First-principles data

formula & space group & case & theory & remark & result \\
\hline
GeTe2 & I-42d & (110) surface, 12.4 Å film & DFT-PBEsol & - & surface energy γ 0.4 J/m2 \\
silver gold selenide Ag3AuSe2 & No. 155 & - & MS-B86bl & - & density of states within about 0.2 eV of the Fermi energy 0.052 states/eV per atom \\
strontium lead fluoride SrPb2F6 & No. 71 & (001) slab, 12.4 Å film & DFT-HSE06 & - & calculated lowest direct bandgap 6.069 eV \\
MgPb3S4 & R-3m & (10-10) surface, 3.5 Å film & DFT-HSE06 & - & calculated Eg 1.0 eV \\
InB4N4P & No. 160 & As(P) center, 25% As & DFT (LDA) & - & density of states within about 0.4 eV of the Fermi energy 0.145 states/eV per atom \\
TiMo2Al8 & Cm & Ta substituting for Ti, 1 in 5 & DFT-r2SCAN & - & density of states within about 0.4 eV of the Fermi energy 0.379 states/eV per atom \\
silver manganese aluminum sulfide Ag2MnAlS4 & No. 5 & - & optPBE-vdW & - & calculated Eg 0.0 eV \\
Ge5Si & P21/m & (010) surface, 4.0 Å film, hydrogen-capped & HISS & - & VBM depth below vacuum 5.5 eV \\
platinum bismuth antimonide Pt2BiSb & No. 187 & - & HSE03 & - & density of states within about 0.4 eV of the Fermi energy 0.446 states/eV per atom \\
GeSeTe & No. 11 & 2D sheet, 1 layer & r²SCAN+rVV10 & - & VBM depth below vacuum 4.6 eV \\
Mo3WS4Te4 & No. 8 & V(S)^{0} center (site 2 of 4), 24-atom cell, from the pure elements & DFT-PBEsol & doubtful: it includes the strain energy of another functional's geometry & E_form 3.5 eV \\
Mg2IrAl3 intermetallic & No. 166 & Au(Ir) center, 1 in 8 & MACE-MPA-0 (machine-learned potential) & - & substitutional energy 1.3 eV \\
Ba4Hf3O10 & I4/mmm & Sr substituting for Ba (9-fold site), 1 in 8 & DFT-r2SCAN & - & substitutional energy 0.1 eV \\
Fe5Co6Si & Immm & (001) surface, 11.8 Å film & DFT-HSE06 & - & density of states within about 0.2 eV of the Fermi energy 0.139 states/eV per atom; spin polarization near the Fermi level 68.15 %; max. atomic spin moment ms 3.435 μ_B \\
GaIn7Se6S2 & No. 6 & Cl(S) center (site 2 of 2), 1 in 4 & SG4 & - & calculated largest Eg near the Fermi energy 0.498 eV; calculated E_gap (HOMO-LUMO) 0.000 eV \\
Ti5AlPb2 intermetallic & No. 140 & (101) slab, 9.3 Å film & DFT-r2SCAN & - & mean nearest-neighbour distance 2.725 Å; separation of the film's two opposite outermost atomic planes 7.978 Å; minimum interatomic distance 2.610 Å \\
BaTeSeS & No. 25 & - & PET-MAD-S 1.6 (machine-learned potential) & - & mixing enthalpy with respect to P4mm BaTeSe2 and P4mm BaTeS2 10.93 meV/atom \\
InGeTe3 & No. 162 & 2D sheet, 1 layer & DFT (LDA) & - & conduction-band effective mass 0.10 m0 \\
SrAl & R-3m & (11-20) surface, 11.2 Å film & r²SCAN+rVV10 & - & density of states within about 0.2 eV of the Fermi energy 0.823 states/eV per atom \\
CaMgAuAl intermetallic & No. 12 & (001) slab, 15.1 Å film & DFT-PBEsol & - & density of states within about 0.2 eV of the Fermi energy 0.476 states/eV per atom \\
NbAgGe2 & P4/nmm & - & PET-OMat-S (machine-learned potential) & - & cell volume per atom 17 A^3/atom \\
SrLa3Al8 intermetallic & No. 156 & Ga(Al) center (site 1 of 4), 1 in 24 & DFT-PBEsol & - & density of states within about 0.4 eV of the Fermi energy 0.604 states/eV per atom \\
Cd6ZnS4Se3 & R3m & Sb substituting for S (site 3 of 4), 1 in 12 & r²SCAN+D3(BJ)-ATM & - & cell spin magnetic moment 0.996 μ_B; max. atomic spin moment ms 0.303 μ_B \\
La2CrGa6 intermetallic & No. 225 & V(La)^{0} center, 36-atom cell & PBEsol+DMFT & not the ground state & largest local d moment surviving at long times in the paramagnet 1.984 μ_B; largest instantaneous d-shell moment m_inst 2.755 μ_B \\